DFT results

crystal & symmetry & functional & result \\
\hline
Rb2HgTe2 & Ibam & r²SCAN+rVV10 & electric field gradient (EFG) V_zz at rubidium nuclei 2.33 ×10²¹ V/m²; EFG asymmetry parameter η at the Rb site 0.66; Rb quadrupolar coupling constant C_Q (absolute value) 7.52 MHz; highest pure quadrupole resonance frequency of rubidium 4.02 MHz; electric field gradient (EFG) V_zz at tellurium nuclei -33.9 ×10²¹ V/m²; EFG asymmetry parameter η at the Te site 0.09 \\
Sc3Mg4Pd4 & Immm & r2SCAN & electric field gradient (EFG) V_zz at magnesium nuclei -1.25 ×10²¹ V/m²; EFG asymmetry parameter η at the Mg site 0.70; Mg quadrupolar coupling constant C_Q (absolute value) 5.99 MHz; highest pure quadrupole resonance frequency of magnesium 1.67 MHz \\
Y2Ni3RhAs4 & P-4m2 & r2SCAN & electric field gradient (EFG) V_zz at yttrium nuclei 0.86 ×10²¹ V/m²; EFG asymmetry parameter η at the Y site 0.87; electric field gradient (EFG) V_zz at rhodium nuclei -1.73 ×10²¹ V/m²; EFG asymmetry parameter η at the Rh site 0.00 \\
Ta2NbTe6 & C2/m & r²SCAN+rVV10 & electric field gradient (EFG) V_zz at tantalum nuclei -14.1 ×10²¹ V/m²; EFG asymmetry parameter η at the Ta site 0.91; Ta quadrupolar coupling constant C_Q (absolute value) 1078 MHz; highest pure quadrupole resonance frequency of tantalum 211 MHz; electric field gradient (EFG) V_zz at niobium nuclei 6.03 ×10²¹ V/m²; EFG asymmetry parameter η at the Nb site 0.95 \\